First-principles data

BiSb3Se3Te3 (Cm), free-standing 2D crystal, 2 ML | HSE06@PBE (remark: doubtful) | VBM depth below vacuum 5.35 eV
As2S3, free-standing 2D crystal | PBE | mean nearest-neighbour distance 2.288 Å | out-of-plane distance between the outermost atoms 2.599 Å | b-axis lattice constant 11.36 Å | average bond length from S to its 2 closest atoms 2.297 Å
PtAgCu3 (R3m) | EAM (force field) (remark: without LO-TO splitting) | maximum zone-center phonon frequency (no LO-TO splitting) 252 cm-1
tetragonal AgGaS2 | HSE06@PBE | computed largest Eg near the Fermi energy 2.028 eV | computed energy gap between occupied and unoccupied states 2.028 eV; vs observed: band gap = 2.6 eV
MoSSe (P-6m2), neutral Mo-on-S antisite, 24-atom cell, from the pure elements | PET-OMat-S (machine-learned potential) (remark: doubtful: it includes the strain energy of another functional's geometry) | defect formation enthalpy ΔHf 4.76 eV
In2SeS (Pm), As_S (site 2 of 2), substituted fraction x = 1/8 | r²SCAN+rVV10 | computed largest Eg near the Fermi energy 0.658 eV | computed energy gap between occupied and unoccupied states 0.000 eV
AlN (Fm-3m), (110) surface, 5.7 Å film | MEAM (force field) | γ_surf 2.68 J/m²
4H-SnS2 | SevenNet-0+D3(BJ) (machine-learned potential) | average volume per atom 22.7 Å^3/atom
marcasite-type RuP2, Va_P^{×}, 24-atom supercell, P-rich conditions | r2SCAN | defect formation enthalpy ΔHf 3.50 eV
HfTiS2Se2 (Cm) | r²SCAN+rVV10 | average volume per atom 22.3 Å^3/atom
Nb3B2 (P4/mbm), W_Nb (6-fold site), substituted fraction x = 1/18 | LDA | N(E) within ~0.4 eV of EF 0.310 states/eV per atom
Zr2S2TeSe, free-standing 2D crystal | PBEsol | lattice parameter a 3.722 Å | mean nearest-neighbour distance 2.618 Å | out-of-plane distance between the outermost atoms 3.311 Å | average bond length from Se to its 3 closest atoms 2.682 Å | average bond length from Te to its 3 closest atoms 2.912 Å